Calculated properties

## LaCaBa2Sb3 (space group P3c1, #158), temperature: 600
r2SCAN+rVV10 results
lattice thermal conductivity along c at 600 K by the Boltzmann equation in r2SCAN: 0.58 W/(m K)